{"compound": "sinoite (disilicon dinitride oxide)", "system": "B–Al defect pair (BSi–AlSi), charge 0, spin 1, about C1 symmetry, nucleus: Si with 1 O at 1.62 Å and 3 N at 1.66 to 1.82 Å, 3.23 Å from the atom with the most spin", "method": "PBEsol on HSE06 geometries", "remark": "the isotropic part lacks core polarization", "²⁹Si isotropic hf coupling (A_xx + A_yy + A_zz)/3 [MHz]": 10.0, "silicon-29 dipolar hyperfine coupling constant (A∥ − A_iso)/2 [MHz]": -0.26}